Simulation summary

CeSF (P4/nmm) was studied in PBEsol+SOC, where its density of states within about 0.2 eV of the Fermi level equals 2.271 states/eV per atom, its largest spin moment on one atom equals 0.810 μB and its largest orbital moment on one atom, in size equals 0.922 μB.

Within HISS, AgCu4Al3 (P3m1) is found to have a density of states within about 0.2 eV of the Fermi level of 0.214 states/eV per atom.

The (110) surface of HfZr3NbN5 (I4mm) (6.8 Å film) was studied in DFT (LDA) (remark: doubtful: the cells may differ in a second way, such as a distortion that only some of them made, so their differences needn't come from the stated change), where its density of states within about 0.2 eV of the Fermi level equals 0.342 states/eV per atom.

Within DFT-PBEsol, the (001) surface of CrAl (P4/nmm) (11.6 Å film) is found to have a density of states within about 0.2 eV of the Fermi level of 0.517 states/eV per atom.

The (11-20) surface of strontium gold germanide SrAu6Ge (#166) (thickness t = 6.9 Å) was studied in DFT-HSE06, where its density of states within about 0.2 eV of the Fermi level equals 0.146 states/eV per atom.

A thin (100)-oriented layer of intermetallic Pd7In (approx. thickness 8 Å, Al instead of the outermost In) was studied in DFT-HSE06, where its density of states within about 0.2 eV of the Fermi level equals 0.718 states/eV per atom.

The (100) surface of tantalum molybdenum silicide Ta2MoSi2 (#127) (thickness t = 13.1 Å) was studied in N12, where its density of states within about 0.2 eV of the Fermi level equals 0.493 states/eV per atom.

Within DFT-r2SCAN, a thin (100)-oriented layer of intermetallic Ni2AuZn (about 8 Å thick, orientation given in the ordered crystal's axes, with copper in place of the outermost gold) (remark: doubtful: the cells may be in different spin or electronic states, so their differences needn't come from the stated change) is found to have a density of states within about 0.2 eV of the Fermi level of 0.744 states/eV per atom.

The (10-11) surface of zirconium carbide Zr5C4 (#166) (thickness t = 5.7 Å) was studied in DFT-r2SCAN, where its density of states within about 0.2 eV of the Fermi level equals 0.649 states/eV per atom.

an intermetallic ScTi2Ga4(101) slab (#139) (thickness t = 4.2 Å) was studied in DFT-PBEsol, where its density of states within about 0.2 eV of the Fermi level equals 1.698 states/eV per atom.

Within DFT (LDA), an intermetallic HfTa5W6(001) slab (#71) (thickness t = 6.8 Å) is found to have a density of states within about 0.2 eV of the Fermi level of 1.001 states/eV per atom.

Within DFT-r2SCAN, the (10-10) surface of niobium titanium carbide NbTi2C3 (#164) (thickness t = 13.3 Å) is found to have a density of states within about 0.2 eV of the Fermi level of 0.207 states/eV per atom.

Within r2SCAN+D3(BJ)-ATM, the (010) surface of CuP4 (P21/c) (7.3 Å film) is found to have a density of states within about 0.2 eV of the Fermi level of 0.315 states/eV per atom.

Within r2SCAN+SOC, an intermetallic AuAgIn4(101) slab (#123) (thickness t = 3.8 Å) is found to have a density of states within about 0.2 eV of the Fermi level of 0.402 states/eV per atom.

the vanadium hafnium tantalum carbide VHfTaC3 (#107) was studied in DFT-PBEsol, where its density of states within about 0.2 eV of the Fermi level equals 0.467 states/eV per atom.

The (100) surface of AgSn5 (Cmmm) (10.0 Å film) was studied in GAM (remark: doubtful), where its density of states within about 0.2 eV of the Fermi level equals 0.409 states/eV per atom.

Within GAM, the (110) surface of orthorhombic PtSi (Pnma) (9.1 Å film) is found to have a density of states within about 0.2 eV of the Fermi level of 0.350 states/eV per atom.

Within DFT-r2SCAN, a Zr3SiN(100) slab (#63) (thickness t = 3.4 Å) is found to have a density of states within about 0.2 eV of the Fermi level of 0.827 states/eV per atom.

Within v2-sregTM, NiAs-type titanium monoselenide (#194) is found to have a density of states within about 0.2 eV of the Fermi level of 0.645 states/eV per atom and a mean Fermi velocity of 2.449 10⁵ m/s.

an intermetallic Zr2Co2Au(100) slab (#127) (thickness t = 6.9 Å) was studied in r2SCAN+rVV10, where its density of states within about 0.2 eV of the Fermi level equals 0.862 states/eV per atom.

Within HSE12s, Zr4NbC4 (I4/m) is found to have a density of states within about 0.2 eV of the Fermi level of 0.426 states/eV per atom.

Within HISS, a SnTi4N2O(11-20) slab (#187) (thickness t = 7.6 Å) is found to have a density of states within about 0.2 eV of the Fermi level of 0.365 states/eV per atom.

Within optB88-vdW, an intermetallic Nb6Cu7(10-11) slab (#166) (thickness t = 12.6 Å) is found to have a density of states within about 0.2 eV of the Fermi level of 0.958 states/eV per atom.

an ordered Ba2.5Ca0.5Mg2(101) slab (#123) (thickness t = 16.7 Å) was studied in BEEF-vdW, where its density of states within about 0.2 eV of the Fermi level equals 1.231 states/eV per atom.